Computed values

Ac1 At1 H2 in P-3m1, #164 by r2SCAN shifted to the HSE06 gap + spin-orbit coupling => calculated onset above band gap 0.61 eV, onset of direct absorption at 10 per μm 3.42 eV, direct absorption at 589 nm 0.00 per μm, efficiency of an ideal solar cell 0.5 μm thick by direct absorption 2.7 %
Ag2HgSnSe2S2 in C2 by r2SCAN+rVV10 shifted to the HSE06 gap => calculated onset above band gap 0.02 eV, onset of direct absorption at 10 per μm 1.99 eV, direct absorption at 589 nm 12 per μm, efficiency of an ideal solar cell 0.5 μm thick by direct absorption 24.2 %